DFT results

HSE06 predicts that Re_Zr (3-fold site) in hexagonal ZrO (1 of 18 replaced) has a ΔE_sub of 6.31 eV.
r²SCAN+rVV10+SOC predicts that Sb_Se (site 1 of 3) in Ge₄SSe₃ (P2₁, no. 4) (1 of 12 replaced) (remark: doubtful: it includes the strain energy of another functional's geometry) has a ΔE_sub of 1.63 eV.
HSE06 gives Ti_Y in YIrGa (Pnma, no. 62) (1 of 8 replaced) a ΔE_sub of 0.92 eV.
SCAN+rVV10 gives S_As (site 2 of 3) in In₅PAs₃Sb (C2, no. 5) (1 of 9 replaced) (remark: doubtful: it includes the strain energy of another functional's geometry) a ΔE_sub of -0.02 eV.